| Compound | Space group | Theory | Remark | ΔE_mix vs. Fm-3m MnCo2Si and Fm-3m MnCo2Ge [meV atom⁻¹] |
|---|---|---|---|---|
| Mn2Co4SiGe | P4/mmm | RPA@PBEsol | doubtful: it includes the strain energy of another functional's geometry | -5.881 |
| Mn4Co8SiGe3 | Pm-3m | DFT-PBEsol | - | 0.643 |